{"formula": "NaMn2O4", "sg": "R3m", "xc": "PBE", "average volume per atom [Å³ per atom]": 12}
{"formula": "La3Al", "sg": "Pm-3m", "xc": "r²SCAN", "density [g/cc]": 5.95, "formation energy ΔEcp relative to the most competing phases [meV per atom]": 39, "atomisation energy per atom [eV per atom]": 4.07, "density of states at the Fermi level [per eV per atom]": 1.45, "experiment": "density 5.576 g/cm³ (cubic, X-ray density)"}
{"formula": "MnTi2O4", "sg": "Cmcm", "xc": "r2SCAN+U", "net spin moment [μ_B/atom]": 0.0}
{"formula": "ferric sulfate", "sg": "R-3", "case": "element: Fe", "xc": "r2SCAN+U+V", "mean Hubbard parameter U from r2SCAN linear-response calculations [eV]": 6.34, "average metal–ligand intersite Hubbard V from linear response (r2SCAN) [eV]": 1.54}